Compound, Symmetry, System, Theory, Remark, Result
ferberite (ferrous tungstate), No. 13, "(001) slab, 9.8 Å thick film", GGA-PBEsol, -, maximum local spin moment 3.423 μ_B
potassium arsenide (KAs), No. 19, "neutral V_{K} center (5-fold site), 32-atom supercell, K-rich conditions", DFT-LDA, doubtful: it includes the strain energy of another functional's geometry, E_form 1.71 eV